Simulation summary

hybrid DFT (HSE06) gives W replacing Zn, plus added H, near the interface of an amorphous HfO2 layer on amorphous InGaZn4O7 (in the amorphous InGaZn4O7, 2.7 Å away from interface 1) (remark: one site in one model; includes a wider rearrangement of the stack; an unsure charge correction; its depth differs with its charge; not checked against measurements) a H dissociation energy to interstitial H 5.8 Å into a-InGaZn4O7, EF at the VBM of a-InGaZn4O7 of -0.06 eV, an energy to release H to an interstitial site 5.8 Å into amorphous InGaZn4O7, Fermi level at mid-gap of amorphous InGaZn4O7 of -0.06 eV and an energy to release H to an interstitial site 5.8 Å into amorphous InGaZn4O7, Fermi level at the CBM of amorphous InGaZn4O7 of -0.02 eV.